First-principles data

At the DFT-PBE level, Ta2Nb2Mo2C3 (C2/m) (+3% biaxial strain in the (001) plane) shows a calculated Eg of 0.00 eV.
At the DFT-PBE level, a free-standing 2D crystal of boron arsenide shows a calculated Eg of 0.76 eV.
At the rev-vdW-DF2 level, WMo₃Se₂Te₆ (Pm, No. 6) (-1% (001) biaxial strain) shows a calculated Eg of 0.77 eV.
According to PBE0@PBE, ZnSiN2 (R3m) (+2.4% biaxial strain in the (0001) plane) has a calculated Eg of 2.64 eV.